## BiO2 (bismuth dioxide) in C2/c, under uniaxial strain of +3% in the [001] direction
r²SCAN+D4 results
lowest optical phonon at the zone centre (negative if imaginary): 57.19 cm⁻¹
mean electronic relative permittivity: 6.214
long-wavelength refractive index (mean over directions): 2.493

## HfW2ZrSi4 in Pm
PBEsol results
lowest optical phonon at the zone centre (negative if imaginary): 104.7 cm⁻¹

## Eu2Rh4AsP3 in Amm2
PET-OMat-S (machine-learned potential) results
lowest optical phonon at the zone centre (negative if imaginary): 80.03 cm⁻¹

## Ge7Si in P-4m2, under uniaxial strain of -1% in the [110] direction
Tersoff (force field) results
lowest optical phonon at the zone centre (negative if imaginary): 100.2 cm⁻¹

## Li2NaRbSe2 in P4mm
PBEsol results
lowest optical phonon at the zone centre (negative if imaginary): 73.34 cm⁻¹
mean lattice thermal conductivity at 300 K: 1.499 W/(m K)
lattice thermal conductivity across the c axis at 300 K: 1.911 W/(m K)
lattice thermal conductivity along the c axis at 300 K: 0.676 W/(m K)
mean lattice thermal conductivity at 300 K with a single isotope of each element: 1.515 W/(m K)

## HfNb3P2 in I4mm
PBEsol results
lowest optical phonon at the zone centre (negative if imaginary): 106.4 cm⁻¹

## monoclinic barium bismuthate in C2/m, +2% (001) biaxial strain
SevenNet-l3i5 (machine-learned potential) results
lowest optical phonon at the zone centre (negative if imaginary): 25.76 cm⁻¹

## LaSnSbO6 in P312
PBEsol results
lowest optical phonon at the zone centre (negative if imaginary): 123.7 cm⁻¹
mean electronic relative permittivity: 4.049
mean lattice thermal conductivity at 300 K: 7.594 W/(m K)
lattice thermal conductivity across the c axis at 300 K: 8.451 W/(m K)
lattice thermal conductivity along the c axis at 300 K: 5.881 W/(m K)
mean lattice thermal conductivity at 300 K with a single isotope of each element: 7.638 W/(m K)

## Al3As3In2Sb2 in Imm2
r2SCAN results
lowest optical phonon at the zone centre (negative if imaginary): 38.29 cm⁻¹

## CuGeY in P63mc
HSE06 results
lowest optical phonon at the zone centre (negative if imaginary): 77.04 cm⁻¹

## SeTe2Y3 in P-3m1
r2SCAN results
lowest optical phonon at the zone centre (negative if imaginary): 85.94 cm⁻¹

## LiO6Sc2Ta in R3
HSE06 results
lowest optical phonon at the zone centre (negative if imaginary): 156.7 cm⁻¹

## zinc-blende CdTe in F-43m, -1.6% uniaxial strain along [110]
MACE-MPA-0 (machine-learned potential) results
lowest optical phonon at the zone centre (negative if imaginary): 123.7 cm⁻¹

## ZnPdP in F-43m
HSE12s results
lowest optical phonon at the zone centre (negative if imaginary): 96.54 cm⁻¹

## Cl6K2RbSc in R-3, under uniaxial strain of +1.5% in the [11-20] direction
PBEsol results
lowest optical phonon at the zone centre (negative if imaginary): 56.63 cm⁻¹
mean electronic relative permittivity: 2.601
long-wavelength refractive index (mean over directions): 1.613

## 3R-silver indium oxide, [11-20] axis strained by +2%, remaining dimensions unchanged
MACE-MPA-0 (machine-learned potential) results
lowest optical phonon at the zone centre (negative if imaginary): 74.57 cm⁻¹

## Mg2Pd3Si in R-3m
PBEsol results
lowest optical phonon at the zone centre (negative if imaginary): -33.71 cm⁻¹

## Ag2GeHgS4 in I-42m, -3% (001) biaxial strain
PBEsol results
lowest optical phonon at the zone centre (negative if imaginary): 24.59 cm⁻¹

## SnBi2Se2Te2 in R3m, +1.6% biaxial strain in the (0001) plane, other dimensions held
r²SCAN+rVV10 results
lowest optical phonon at the zone centre (negative if imaginary): 26.81 cm⁻¹

## GaNiPdTi in F-43m
r2SCAN results
lowest optical phonon at the zone centre (negative if imaginary): 87.45 cm⁻¹

## Cs2SeBr6 (cesium hexabromoselenate) in Fm-3m
PBEsol results
lowest optical phonon at the zone centre (negative if imaginary): 38.12 cm⁻¹

## Be3ZnSe3Te in Pm
r2SCAN results
lowest optical phonon at the zone centre (negative if imaginary): 60.15 cm⁻¹

## Al3Ru2Ta in P4mm
MACE-MPA-0 (machine-learned potential) results
lowest optical phonon at the zone centre (negative if imaginary): 100.1 cm⁻¹

## Mg2SnO4 (magnesium orthostannate) in Cmc21, at 5 GPa
r2SCAN results
lowest optical phonon at the zone centre (negative if imaginary): -33.99 cm⁻¹
mean electronic relative permittivity: 3.491
long-wavelength refractive index (mean over directions): 1.869